Computed values

With r2SCAN, we obtain for asymmetric coincidence boundary in fcc Ir (Σ27, 35.4°, (1 -4 1)∥(-11 -4 5)) with an C interstitial (site ranked 105 of 148 by stability with a machine-learned interatomic potential (1 = most stable), 1.06 solute atoms/nm²) (remark: not checked against measurements) a binding energy relative to the solute's most stable bulk Ir site, negative when bound of -0.58 eV. With PBEsol, we obtain for H diffusion along the coincidence interface of Ir(111) with TiN(001) (16:11 coincidence cell, rotation angle 4.3°, TiN strained by 3.6% and 0.3%) (remark: the same calculation in r2SCAN missed its lab check; an idealized interface) a ΔE for moving the solute from its most stable bulk Ir site to the segregation site (negative = downhill) of -0.79 eV.